With RPBE//rev-vdW-DF2, we obtain for the reaction Ir(EtCp)(CO)2* + O* → Ir(cyclo[C(CHCH3)CHCHCHCH])(CO)2* + OH* on Ir(111) precovered with 7.4 O per nm² (periodic surface cell of 1.61 square nanometres) an activation energy E_a (reference: reactants adsorbed separately) of 1.50 eV.

Calculations on the reaction MoF5* + Zn* → MoF4* + ZnF* on Mo(110) precovered with 14.3 Zn per nm² (1.12 nm² cell) with optB88-vdW//rev-vdW-DF2 (remark: the same calculation in rev-vdW-DF2 missed its lab check on clean surfaces' barriers; the saddle has no imaginary mode on a rigid slab; the barrier may be too low, as DFT didn't follow the whole path; a lower minimum lies just before the saddle; DFT didn't follow the whole path; the top lies below the separated reactants or products) yield an activation energy E_a (reference: reactants adsorbed separately) of -0.06 eV.

Calculations on the reaction Ni(CH2CHCH2)(Cp)* + H* → Ni(CH2CHCH2)* + CpH* on Al/Ni-terminated NiAl(110) precovered with 10.7 H per nm² (0.94 nm² cell) with r2SCAN+rVV10//rev-vdW-DF2 (remark: the same calculation in rev-vdW-DF2 missed its lab check on clean surfaces' barriers; the layer rearranges into a higher form than its reference, and a lower one may exist; the path may rise further; only an estimate, as no saddle converged) yield an activation energy E_a (reference: reactants adsorbed separately) of 1.33 eV.

With rev-vdW-DF2, we obtain for the reaction MoH2Cp2* + H* → MoH2(Cp)* + CpH* on Mo/Si-terminated tetragonal MoSi2(110) (remark: this method missed its lab check; only an estimate, as no saddle converged) an activation energy E_a (reference: reactants adsorbed separately) of 0.94 eV.

With rev-vdW-DF2, we obtain for the step Rh(1,5-COD)(Cp)* + O* ⟶ Rh(cyclo[CH2CH2CHCHCH2CHCHCH])(Cp)* + OH* on the (100) surface of Rh (cod: 1,5-cyclooctadiene) (remark: this method missed its lab check; a lower path, on which other bonds change too, may exist) an activation energy E_a (reference: reactants adsorbed separately) of 1.57 eV.

Calculations on the reaction NH3* + F* → NH2* + HF* on Ru(0001) precovered with 11.8 F per nm² (periodic surface cell of 1.02 square nanometres) with r2SCAN+rVV10//rev-vdW-DF2 (remark: the same calculation in rev-vdW-DF2 missed its lab check on clean surfaces' barriers) yield an activation energy E_a (reference: reactants adsorbed separately) of 1.53 eV.

With rev-vdW-DF2, we obtain for the reaction MoBr4* + H* → MoBr3* + HBr* on Mo/N-terminated β-Mo2N(001) (remark: this method missed its lab check; the program warned about an electronic state; close to its periodic image, so may depend on the cell's size; a much lower path may exist; the path's real top is probably higher; probably too high; only an estimate, as no saddle converged; a reactant or product has no intact minimum) an activation energy E_a (reference: reactants adsorbed separately) of 2.77 eV.

Calculations on the reaction Ta(NH2)Cp2* + H* → Ta(NH2)(Cp)* + CpH* on N-terminated ε-TaN(10-11) with RPBE//rev-vdW-DF2 (remark: only an estimate, as no saddle converged) yield an activation energy E_a (reference: reactants adsorbed separately) of 1.50 eV.

Calculations on the surface reaction Al(N(CH3)2)3(ads) + RuCl4(ads) → Al(N(CH3)2)3Cl(ads) + RuCl3(ads) on Al/Ru-terminated RuAl(110) with optB88-vdW//rev-vdW-DF2 (remark: the same calculation in rev-vdW-DF2 missed its lab check; further bonds break past the saddle) yield an activation energy E_a (reference: reactants adsorbed separately) of 0.97 eV.

With r2SCAN+rVV10//rev-vdW-DF2, we obtain for the reaction SiN(CH3)2* + H* → HN(CH3)2* + Si* on Si/Ti-terminated Ti5Si3(0001) (remark: the same calculation in rev-vdW-DF2 missed its lab check; run without spin, with rev-vdW-DF2's change with spin added; the program warned about an electronic state; the saddle is only one stage's, and another may be higher; a much lower path may exist; DFT didn't follow the whole path) an activation energy E_a (reference: reactants adsorbed separately) of 2.53 eV.

With rev-vdW-DF2, we obtain for the reaction Al(CH3CH(CH2)CH3)3I* + ZrI3* → Al(CH3CH(CH2)CH3)2I* + Zr(CH3CH(CH2)CH3)I3* on Al-terminated D023-ZrAl3(110) (remark: this method missed its lab check; an adsorbate has partly split) an activation energy E_a (reference: reactants adsorbed separately) of 1.14 eV.

Calculations on the reaction of adsorbed cyclo[CH2CH2CHCHCH2CHCHCH] with adsorbed O to adsorbed cyclo[CCHCH2CH2CHCHCH2CH] and OH on Pt(111) with optB88-vdW//rev-vdW-DF2 (remark: the same calculation in rev-vdW-DF2 missed its lab check) yield an activation energy E_a (reference: reactants adsorbed separately) of 1.63 eV.

Calculations on the reaction Ni(EtCp)2* + H* → Ni(EtCp)* + EtCpH* on Ni/Si-terminated NiSi(111) precovered with 2.6 H per nm² (1.54 nm² cell, EtCpH: 1-ethylcyclopentadiene) with r2SCAN+rVV10//rev-vdW-DF2 (remark: the same calculation in rev-vdW-DF2 missed its lab check on clean surfaces' barriers; the layer rearranges into a higher form than its reference, and a lower one may exist; the barrier may be too low, as DFT didn't follow the whole path; DFT didn't follow the whole path; the saddle is mainly another motion than the bond's breaking) yield an activation energy E_a (reference: reactants adsorbed separately) of 1.01 eV.